Computed values

[DFT (PBEsol)] CrNi5C2N2 [Cm], at 6 GPa: average DOS within approximately ±0.2 eV of the Fermi level = 0.557 states/eV per atom
[DFT-LDA] Zr2Co3NiSi4 [P-4m2]: average DOS within approximately ±0.2 eV of the Fermi level = 0.702 states/eV per atom, G_Hill = 111.6 GPa, VRH-averaged elastic modulus E = 283.7 GPa, C11 = 327.4 GPa, C12 = 129.2 GPa, C13 = 150.4 GPa